* Al3Ga3N2P4 (Pm, monoclinic), Pb substitutional on Ga (Pb_Ga) (next to 3 N), sublattice concentration 1/6: revTPSS (remark: doubtful: it includes the strain energy of another functional's geometry) ΔE_sub 2.0 eV
* BRu2Si2Y2 (C2/m, monoclinic), Cl substitutional on B (Cl_B), sublattice concentration 1/4: r²SCAN+D3(BJ)-ATM ΔE_sub 0.9 eV
* rock-salt zinc oxide, Nb substitutional on Zn (Nb_Zn), sublattice concentration 1/16: PET-OMat-S (machine-learned potential) ΔE_sub 1.0 eV
* TiAl3-type InPd3, Ti substitutional on In (Ti_In), sublattice concentration 1/8: PET-OMat-S (machine-learned potential) ΔE_sub -0.5 eV
* ordered Cd0.2Zn0.8O (I-4m2, tetragonal), Hg substitutional on Zn (Hg_Zn) (site 1 of 2), sublattice concentration 1/20: DFT-PBEsol ΔE_sub 2.7 eV
* InGa6As6Sb (Cm), Si substituting for Ga (site 5 of 6), 1 in 18: DFT-PBEsol (remark: doubtful) ΔE_sub 1.2 eV
* Ba2Ir3O9 (I23, cubic), Co substitutional on Ir (Co_Ir), sublattice concentration 1/6: DFT-r2SCAN ΔE_sub -0.5 eV
* LiCu2Si (Fm-3m), Fe substituting for Cu, 1 in 16: r²SCAN+rVV10 ΔE_sub 0.3 eV